PbSn$_{2}$SiO$_{8}$ (Cmm2) / HISS / calculated smallest direct gap 3.205 eV